Task: estimate the r2SCAN result for the (110) surface of HgTl [Pm-3m] (8.0 Å film).
Answer: density of electronic states g(E) within roughly 0.2 eV on either side of the Fermi level 0.522 states/eV per atom

Q: What does HSE06 give for Sc3AgAu2Al3 [P31c]?
A: The density of electronic states g(E) within roughly 0.4 eV on either side of the Fermi level is 0.238 states/eV per atom.